Compound  System  Theory  Remark  Result
amorphous indium-zinc oxide (1:1 In:Zn)  O atom (neighbours Zn at 1.93 Å (which has 5 O), In at 1.99 Å (5 O), In at 2.11 Å (6 O)), quenched structure 3, no defects, broadening of 1 eV, energy axis shifted so the ZnO peak matches experiment  LAK with a full core hole on r²SCAN geometries  not checked against measurements; a learned potential made the glass  peak cross-section of the O K-edge absorption (1st of 4 peaks) 0.75 Mb; peak cross-section of the O K-edge absorption (2nd of 4 peaks) 0.77 Mb; peak cross-section of the O K-edge absorption (3rd of 4 peaks) 0.55 Mb; peak cross-section of the O K-edge absorption (4th of 4 peaks) 0.40 Mb
amorphous InGaZnO₄  O atom (neighbours Zn at 1.91 Å (which has 4 O), Zn at 1.96 Å (5 O), Zn at 1.99 Å (5 O), Zn at 2.07 Å (4 O)), quenched structure 6, no defects, broadening of 1 eV, energy axis shifted so the ZnO peak matches experiment  LAK with a full core hole on r²SCAN geometries  not checked against measurements; a learned potential made the glass  peak cross-section of the O K-edge absorption (1st of 3 peaks) 1.12 Mb; peak cross-section of the O K-edge absorption (2nd of 3 peaks) 0.57 Mb; peak cross-section of the O K-edge absorption (3rd of 3 peaks) 0.57 Mb
amorphous indium gallium zinc oxide with an atomic ratio of In:Ga:Zn = 1:3:2  O atom (neighbours Ga at 1.82 Å (which has 4 O), Ga at 1.84 Å (4 O), Zn at 2.25 Å (5 O), Zn at 2.41 Å (5 O)), quenched structure 2, no defects, broadening of 1 eV, energy axis shifted so the ZnO peak matches experiment  r²SCAN with half a core hole  not checked against measurements; a learned potential made the glass  peak cross-section of the O K-edge absorption (1st of 3 peaks) 1.43 Mb; peak cross-section of the O K-edge absorption (2nd of 3 peaks) 1.30 Mb; peak cross-section of the O K-edge absorption (3rd of 3 peaks) 0.51 Mb
amorphous In-Ga-Zn oxide (In:Ga:Zn = 2:2:1)  O atom (of a hydroxyl; neighbours In at 2.22 Å (which has 5 O), In at 2.28 Å (6 O), In at 2.42 Å (5 O); H at 0.973 Å; 0.97 Å from the defect) at interstitial H (charge +1; as a hydroxyl; nearest metals In at 2.6 Å, In at 2.8 Å, In at 2.9 Å, In at 3.0 Å and Ga at 3.1 Å), 1 eV broadening, energy scale calibrated to ZnO's measured peak  LAK with a full core hole on r²SCAN geometries  not checked against measurements; a learned potential made the glass  peak cross-section of the O K-edge absorption (1st of 3 peaks) 1.40 Mb; peak cross-section of the O K-edge absorption (2nd of 3 peaks) 0.78 Mb; peak cross-section of the O K-edge absorption (3rd of 3 peaks) 0.43 Mb
amorphous In₂O₃  O atom (neighbours In at 2.02 Å (which has 5 O), In at 2.15 Å (6 O), In at 2.17 Å (5 O)), quenched structure 2, no defects, broadening of 1 eV, energy axis shifted so the ZnO peak matches experiment  r²SCAN with half a core hole  not checked against measurements; a learned potential made the glass  peak cross-section of the O K-edge absorption (1st of 3 peaks) 1.20 Mb; peak cross-section of the O K-edge absorption (2nd of 3 peaks) 0.68 Mb; peak cross-section of the O K-edge absorption (3rd of 3 peaks) 0.64 Mb
amorphous indium gallium zinc oxide with an atomic ratio of In:Ga:Zn = 5:1:3  O atom (neighbours Ga at 1.87 Å (which has 4 O), Zn at 2.00 Å (4 O), In at 2.15 Å (5 O), In at 2.43 Å (6 O)), quenched structure 2, no defects, broadening of 1 eV, energy axis shifted so the ZnO peak matches experiment  r²SCAN with half a core hole  not checked against measurements; a learned potential made the glass  peak cross-section of the O K-edge absorption (1st of 3 peaks) 1.26 Mb; peak cross-section of the O K-edge absorption (2nd of 3 peaks) 1.35 Mb; peak cross-section of the O K-edge absorption (3rd of 3 peaks) 0.80 Mb
amorphous Ga₂O₃  O atom (neighbours Ga at 1.86 Å (which has 4 O), Ga at 1.87 Å (5 O), Ga at 1.93 Å (5 O)), quenched structure 4, no defects, broadening of 1 eV, energy axis shifted so the ZnO peak matches experiment  LAK with a full core hole on r²SCAN geometries  not checked against measurements; a learned potential made the glass  peak cross-section of the O K-edge absorption (1st of 3 peaks) 1.58 Mb; peak cross-section of the O K-edge absorption (2nd of 3 peaks) 0.65 Mb; peak cross-section of the O K-edge absorption (3rd of 3 peaks) 0.77 Mb
amorphous In-Ga-Zn oxide (In:Ga:Zn = 4:2:3)  O atom (neighbours Ga at 1.82 Å (which has 4 O), Ga at 1.83 Å (4 O), In at 2.20 Å (6 O)), defect-free, quenched sample 3, 1 eV broadening, energy scale calibrated to ZnO's measured peak  LAK with a full core hole on r²SCAN geometries  not checked against measurements; a learned potential made the glass  peak cross-section of the O K-edge absorption (1st of 3 peaks) 1.13 Mb; peak cross-section of the O K-edge absorption (2nd of 3 peaks) 0.80 Mb; peak cross-section of the O K-edge absorption (3rd of 3 peaks) 0.40 Mb
amorphous In-Ga-Zn oxide (In:Ga:Zn = 2:1:1)  O atom (neighbours In at 2.06 Å (which has 5 O), In at 2.13 Å (6 O), In at 2.15 Å (5 O); 2.97 Å from the defect) at an O vacancy (charge +2; the missing O was bonded to 1 In and 2 Ga; nearest metals In at 2.1 Å, Ga at 2.6 Å, Ga at 2.7 Å, Zn at 3.2 Å and In at 3.3 Å), 1 eV broadening, energy scale calibrated to ZnO's measured peak  r²SCAN with half a core hole  not checked against measurements; a learned potential made the glass  peak cross-section of the O K-edge absorption (1st of 3 peaks) 0.91 Mb; peak cross-section of the O K-edge absorption (2nd of 3 peaks) 1.18 Mb; peak cross-section of the O K-edge absorption (3rd of 3 peaks) 0.47 Mb
amorphous indium gallium zinc oxide with an atomic ratio of In:Ga:Zn = 3:1:2  O atom (of a hydroxyl; neighbours Zn at 2.02 Å (which has 4 O), In at 2.13 Å (5 O), In at 2.38 Å (5 O); H at 0.970 Å; 0.97 Å from the defect) at interstitial H (charge +1; as a hydroxyl; nearest metals Zn at 2.5 Å, In at 2.5 Å, Zn at 2.7 Å, In at 2.8 Å and Ga at 3.5 Å), broadening = 1 eV, energy calibrated to expt. ZnO peak  r²SCAN with half a core hole  not checked against measurements; a learned potential made the glass; includes a lasting rearrangement of the glass  peak cross-section of the O K-edge absorption (1st of 3 peaks) 1.41 Mb; peak cross-section of the O K-edge absorption (2nd of 3 peaks) 0.76 Mb; peak cross-section of the O K-edge absorption (3rd of 3 peaks) 0.57 Mb
amorphous In-Ga-Zn oxide (In:Ga:Zn = 1:3:6)  O atom (neighbours Ga at 1.87 Å (which has 4 O), Zn at 1.90 Å (4 O), Zn at 1.95 Å (4 O), Zn at 2.21 Å (4 O)), defect-free, quenched sample 3, 1 eV broadening, energy scale calibrated to ZnO's measured peak  r²SCAN with a full core hole  not checked against measurements; a learned potential made the glass  peak cross-section of the O K-edge absorption (1st of 3 peaks) 1.24 Mb; peak cross-section of the O K-edge absorption (2nd of 3 peaks) 1.21 Mb; peak cross-section of the O K-edge absorption (3rd of 3 peaks) 0.34 Mb
amorphous indium-zinc oxide (1:3 In:Zn)  O atom (neighbours Zn at 1.95 Å (which has 4 O), Zn at 2.00 Å (4 O), Zn at 2.03 Å (4 O), Zn at 2.10 Å (4 O)), quenched structure 4, no defects, broadening of 1 eV, energy axis shifted so the ZnO peak matches experiment  LAK with a full core hole on r²SCAN geometries  not checked against measurements; a learned potential made the glass  peak cross-section of the O K-edge absorption (1st of 2 peaks) 1.35 Mb; peak cross-section of the O K-edge absorption (2nd of 2 peaks) 0.59 Mb
amorphous indium-gallium oxide (3:1 In:Ga)  O atom (neighbours Ga at 1.92 Å (which has 4 O), In at 2.07 Å (5 O), In at 2.24 Å (6 O)), quenched structure 3, no defects, broadening of 1 eV, energy axis shifted so the ZnO peak matches experiment  r²SCAN with half a core hole  not checked against measurements; a learned potential made the glass  peak cross-section of the O K-edge absorption (1st of 3 peaks) 1.02 Mb; peak cross-section of the O K-edge absorption (2nd of 3 peaks) 1.11 Mb; peak cross-section of the O K-edge absorption (3rd of 3 peaks) 0.85 Mb
amorphous In-Ga-Zn oxide (In:Ga:Zn = 1:2:1)  O atom (of a hydroxyl; neighbours Ga at 1.90 Å (which has 4 O), Ga at 1.97 Å (5 O); H at 0.971 Å; 0.97 Å from the defect) at interstitial H (charge +1; as a hydroxyl; nearest metals Ga at 2.4 Å, Ga at 2.4 Å, Zn at 2.4 Å, Ga at 2.7 Å and Zn at 2.8 Å), 1 eV broadening, energy scale calibrated to ZnO's measured peak  r²SCAN with a full core hole  not checked against measurements; a learned potential made the glass  peak cross-section of the O K-edge absorption (the only peak) 1.70 Mb
amorphous In-Ga-Zn oxide (In:Ga:Zn = 10:1:1)  O atom (neighbours In at 2.07 Å (which has 5 O), In at 2.10 Å (6 O), In at 2.10 Å (6 O)), defect-free, quenched sample 2, 1 eV broadening, energy scale calibrated to ZnO's measured peak  r²SCAN with a full core hole  not checked against measurements; a learned potential made the glass  peak cross-section of the O K-edge absorption (1st of 2 peaks) 0.97 Mb; peak cross-section of the O K-edge absorption (2nd of 2 peaks) 0.93 Mb
amorphous indium-gallium oxide (1:1 In:Ga)  mean spectrum of 8 random O atoms, quenched structure 3, no defects, broadening of 1 eV, energy axis shifted so the ZnO peak matches experiment  LAK with a full core hole on r²SCAN geometries  not checked against measurements; a learned potential made the glass  peak cross-section of the O K-edge absorption (1st of 3 peaks) 0.99 Mb; peak cross-section of the O K-edge absorption (2nd of 3 peaks) 0.79 Mb; peak cross-section of the O K-edge absorption (3rd of 3 peaks) 0.67 Mb
amorphous indium gallium zinc oxide with an atomic ratio of In:Ga:Zn = 5:1:6  O atom (neighbours Zn at 1.96 Å (which has 4 O), Zn at 1.99 Å (5 O), Zn at 2.07 Å (4 O), In at 2.18 Å (5 O)), quenched structure 4, no defects, broadening of 1 eV, energy axis shifted so the ZnO peak matches experiment  r²SCAN with a full core hole  not checked against measurements; a learned potential made the glass  peak cross-section of the O K-edge absorption (1st of 4 peaks) 0.92 Mb; peak cross-section of the O K-edge absorption (2nd of 4 peaks) 1.03 Mb; peak cross-section of the O K-edge absorption (3rd of 4 peaks) 0.51 Mb; peak cross-section of the O K-edge absorption (4th of 4 peaks) 0.53 Mb
amorphous indium gallium zinc oxide with an atomic ratio of In:Ga:Zn = 1:1:2  O atom (neighbours Ga at 1.84 Å (which has 4 O), Zn at 1.91 Å (4 O), In at 2.12 Å (5 O)), quenched structure 3, no defects, broadening of 1 eV, energy axis shifted so the ZnO peak matches experiment  r²SCAN with half a core hole  not checked against measurements; a learned potential made the glass  peak cross-section of the O K-edge absorption (1st of 2 peaks) 0.74 Mb; peak cross-section of the O K-edge absorption (2nd of 2 peaks) 1.45 Mb